Calculated properties

r2SCAN predicts that monoclinic Ni5Sn (C2/m) (ferromagnetic) has a formation energy per atom of -0.04 eV per atom.
r2SCAN gives monoclinic Zn2MgWO6 (P21/c) a formation energy per atom of -2.17 eV per atom.